First-principles data

r2SCAN with HSE06 band edges predicts that Os on Ge(001) has an n-SBH of 0.592 eV and a p-SBH of 0.0606 eV. As measured, Os on Ge has a Schottky barrier for electrons of 0.4 eV (300 K, n-type).
r2SCAN with HSE06 band edges gives Au on BP(001) (remark: this method failed a lab check: a barrier's change between two contacts on one III–V crystal; this method failed a lab check: a barrier's change between two nitrides or other such compounds on Si or Ge) an n-SBH of 1.03 eV and a p-SBH of 0.919 eV. When Au on BP is measured, the Schottky barrier for holes is 0.87 eV (300 K, p-type, atomically clean surface, photoresponse).
r2SCAN+rVV10 with HSE06 band edges predicts that an orthorhombic Ru5Si3(010) contact to tetragonal SnF4(001), lattice match 2 (remark: this method failed a lab check: a barrier's change between two metals on one substrate) has an n-SBH of 0.159 eV and a p-SBH of 5.38 eV.
r2SCAN+rVV10 with HSE06 band edges predicts that a cubic TaN(100) contact to cubic SrO(100) (remark: this method failed a lab check: a barrier's change between two metals on one substrate) has an n-SBH of 0.826 eV and a p-SBH of 3.95 eV.
r2SCAN+rVV10 with HSE06 band edges gives the RuO2(110)/GaS monolayer contact (remark: this method failed a lab check: a barrier's change between two contacts, against spectra) an n-SBH of 1.87 eV and a p-SBH of 1.41 eV.
r2SCAN+rVV10 with HSE06 band edges predicts that the VSe2/MoSe2 monolayer contact (remark: this method failed a lab check: a barrier's change between two contacts, against spectra) has an n-SBH of 1.21 eV and a p-SBH of 0.591 eV.
r2SCAN+rVV10 with HSE06 band edges predicts that P-62m TaN(11-20) on F-43m AlSb(100) (remark: this method failed a lab check: a barrier's change between two metals on one substrate) has an n-SBH of 0.841 eV and a p-SBH of 0.713 eV.
r2SCAN+rVV10 with HSE06 band edges gives a tetragonal Pd4Se(100) contact to rhombohedral InF3(01-12) (remark: this method failed a lab check: a barrier's change between two metals on one substrate) an n-SBH of 1.17 eV and a p-SBH of 5.27 eV.
r2SCAN+rVV10 with HSE06 band edges predicts that a cubic FeCo(110) contact to cubic Li2S(111), lattice match 2 (remark: this method failed a lab check: a barrier's change between two metals on one substrate) has an n-SBH of 2.35 eV and a p-SBH of 1.97 eV.
r2SCAN with HSE06 band edges gives WSi2 on InGaAs2(110) (remark: this method failed a lab check: a barrier's change between two contacts on one III–V crystal; this method failed a lab check: a barrier's change between two nitrides or other such compounds on Si or Ge) an n-SBH of -0.157 eV and a p-SBH of 0.676 eV.
r2SCAN+rVV10 with HSE06 band edges predicts that P63/mmc Dy(10-10) on Pm-3m KMgF3(100) (remark: this method failed a lab check: a barrier's change between two metals on one substrate; 4f levels left out) has an n-SBH of 2.70 eV and a p-SBH of 7.10 eV.
r2SCAN+rVV10 with HSE06 band edges predicts that monolayer WSSe (Se side down) on Os(0001) (remark: this method failed a lab check: a barrier's change between two contacts, against spectra) has an n-SBH of 0.852 eV and a p-SBH of 1.08 eV.